r²SCAN run on O vacancy decorated with 2 H atoms near the amorphous HfO₂/amorphous InGaZnO₄ interface, 0.0 Å into the a-HfO₂ from interface 1 (remark: one site in one model; includes a wider rearrangement of the stack; a lower structure may be missing; the passivant doesn't stay bonded at the defect; its depth differs with its charge; not checked against measurements) finished: binding energy (positive if bound) relative to 2 separate atoms of interstitial H 5.6 Å into the amorphous HfO2 (Fermi level at the VBM of amorphous InGaZnO4) = -0.15 eV, binding energy (positive if bound) relative to 2 separate atoms of interstitial H 5.6 Å into the amorphous HfO2 (Fermi level at mid-gap of amorphous InGaZnO4) = -0.15 eV, binding energy (positive if bound) relative to 2 separate atoms of interstitial H 5.6 Å into the amorphous HfO2 (Fermi level at the CBM of amorphous InGaZnO4) = -0.15 eV